formula; space group; case; method; remark; result
Al4PAs3; R3m; (0001) plane strained biaxially by -1%; GGA-PBEsol; -; "lowest optical phonon frequency at Γ (imaginary shown as negative) 57.95 cm-1; average lattice thermal conductivity at room temperature 44.30 W m-1 K-1; in-plane (⊥ c) lattice thermal conductivity at room temperature 48.30 W m-1 K-1; κ_l,avg (300 K, no isotope scattering) 44.30 W m-1 K-1"
CrMn2Ni; P4/mmm; +1.5% uniaxial deformation along [100], cell otherwise fixed; r²SCAN; doubtful; lowest optical phonon frequency at Γ (imaginary shown as negative) 172.5 cm-1
HfZr2NbN4; Pmmm; -; GGA-PBEsol; -; lowest optical phonon frequency at Γ (imaginary shown as negative) 112.6 cm-1
Ta2NbTi3C3; P3m1; -; GGA-PBEsol; -; lowest optical phonon frequency at Γ (imaginary shown as negative) -73.32 cm-1